Simulation summary

Task: estimate the r2SCAN result for the W-Pt compound WPt7 (No. 225).
Answer: ΔE_f -0.06 eV atom⁻¹